At the GLLB-SC level, TiO2-II shows an effective mass of electrons of 2.11 m_0. Experiment gives TiO2 (anatase, I41/amd) an electron mass of 1 m_e (single crystal).